[rev-vdW-DF2] AlI3 adsorbed on Al-terminated θ-CuAl2(001) precovered with 3.8 (Cp) per nm², 1.83 nm² cell (remark: the surface itself rearranges; the search may have missed a lower arrangement of the layer): longest Al-I bond length within the adsorbate = 2.56 Å